First-principles data

the reaction AlH(N(CH3)3)* → AlH* + N(CH3)3* on W(110) by RPBE//rev-vdW-DF2 -> activation barrier from the adsorbed reactant 1.29 eV
amorphous oxide with a metal composition of In:Ga:Zn = 10:1:1, Zn atom (bonded to 4 O; 2.20 Å from the defect) at an O vacancy holding two H (charge +2; as one H on metal and a hydroxyl; the missing O was bonded to 2 In, 1 Ga and 1 Zn; nearest metals In at 2.1 Å, Zn at 2.2 Å, In at 2.2 Å, Ga at 2.4 Å and Ga at 3.7 Å) by r²SCAN (remark: not checked against measurements; a learned potential made the glass; without the cell's charged background, about 0.2 eV higher per unit of positive charge; with the core hole its sign may differ) -> initial-state Zn 1s binding-energy shift (relative to its element's mean in the defect-free film) 0.74 eV, initial-state Zn 1s binding-energy shift (relative to the same atom without the defect) 0.71 eV
single gas-phase pair of neutral He and Rb atoms, energetically most favorable electronic state identified by scalar-relativistic r²SCAN -> highest occupied orbital energy (0.7 Å apart) -3.01 eV, highest occupied orbital energy (0.8 Å apart) -3.07 eV, highest occupied orbital energy (0.9 Å apart) -3.01 eV, highest occupied orbital energy (1 Å apart) -2.83 eV, highest occupied orbital energy (1.1 Å apart) -2.66 eV, highest occupied orbital energy (1.2 Å apart) -2.53 eV
a-ZrO2, reaction Zr-O + NH3 → Zr-NH2 + H-O of one molecule with one Zr-O bond, minimum over the sampled bonds of this type by r²SCAN+rVV10 (remark: this method missed its lab check on reaction energies; a learned potential made the glass; the search is unsure in glasses with a metal; the attacked bond doesn't fully break) -> reaction energy (from the free gas and the empty glass, negative if favourable) -0.21 eV
an N dangling bond (backed by two Si) near the interface of Si3N4 on the polar faces of GaN, 5.5 Å into the amorphous Si3N4 from interface 1, the Ga face, (0001), of GaN against Si3N4, total charge 0, reaction: N• + H2 → N-H + H by r²SCAN (remark: one path at one site in one model; the released atom ends up bonded, not free; the start is hardly a minimum; not checked against measurements) -> forward barrier 0.03 eV, reaction energy (final less initial state) -1.04 eV
GaP (001) (2x4 mixed-dimer reconstruction, otherwise clean), reaction PH3(g) + CH3* → PH2* + CH4(g) (exchange with a surface group; the molecule's H atom bonds to the surface group's C atom, and the rest of the molecule stays on the surface) at a surface Ga atom, neighbouring P atom carrying H, lateral cell area 2.36 nm² by transition-state theory on r²SCAN+rVV10 (remark: not checked against measurements) -> log10 of the rate of crossing the barrier in s⁻¹ (from the gas at 1 Torr, per free site, 400 °C) -6.8, log10 of the rate of crossing the barrier in s⁻¹ (from the gas at 1 Torr, per free site, 550 °C) -5.1, log10 of the rate of crossing the barrier in s⁻¹ (from the gas at 1 Torr, per free site, 700 °C) -4.0, log10 of the rate constant of crossing the barrier in s⁻¹ (from the adsorbed state, 400 °C) -1.5, log10 of the rate constant of crossing the barrier in s⁻¹ (from the adsorbed state, 550 °C) 0.9, log10 of the rate constant of crossing the barrier in s⁻¹ (from the adsorbed state, 700 °C) 2.5
cubic Al3Sc [Pm-3m], B_i, ground-state configuration, B adjacent to 4 Al and 2 Sc, for B2H6 reacting to give dissolved B and free H2 by r²SCAN (remark: not checked against measurements) -> solution energy (without zero-point energy) 1.68 eV, solution energy (with zero-point energy) 1.36 eV
amorphous Ga-Zn mixed oxide with a molar Ga-to-Zn ratio of 1:5, O atom (neighbours Zn at 1.91 Å (which has 4 O), Zn at 1.95 Å (4 O), Zn at 2.00 Å (4 O), Ga at 2.08 Å (5 O)), quenched structure 1, no defects by r²SCAN ΔSCF (remark: not checked against measurements; a learned potential made the glass) -> core-level O 1s binding-energy shift (relative to its element's mean in the defect-free film) -0.27 eV